First-principles data

formula & symmetry & case & functional & remark & ⁶⁹Ga A-tensor eigenvalue of least magnitude [MHz] & ⁶⁹Ga principal hyperfine coupling constant (second largest in magnitude) [MHz] & gallium-69 hyperfine parameter along the principal axis of strongest coupling [MHz] \\
\hline
wurtzite GaN & P6_3mc & defect pair of a Ca substitutional on Ga and a Ca substitutional on Ga, charge -1, spin 1/2, about Cs symmetry, nucleus: Ga with 4 N at 1.93 to 1.95 Å, 4.66 Å from the atom with the most spin, mean of 2 alike & HSE06 & the isotropic part lacks core polarization & 1.62 & -4.46 & -4.61 \\